DFT results

A Ca dopant on a K site (Ca_{K}) in cubic KTaO3 (sublattice concentration 1/8) was studied in PBEsol, where its computed width of the largest electronic gap close to EF equals 2.291 eV and its computed ε(lowest unoccupied) − ε(highest occupied) equals 0.000 eV. As measured, undoped KTaO3 (cubic perovskite, Pm-3m) has a band gap of 3.62 eV (286 K, second of two analyses of same data, Faraday effect).
A slab cut parallel to the (100) plane of MgRh2Zn2 (~14 Å thick, indexed on the ordered crystal's axes, outermost Zn replaced by In) was studied in vdW-DF3-opt1, where its density of states N(E) averaged over approximately EF ± 0.2 eV equals 0.401 states/eV per atom.